## rhombohedral Ga2AlB2As5 (R3m), ordered R3m structure with 30% unlike-atom pairs
DFT (r2SCAN) results
electron effective mass: 0.23 m_e

## trigonal Hf4TiSSe9 (P3m1)
r²SCAN+D3(BJ)-ATM results
electron effective mass: 0.38 m_e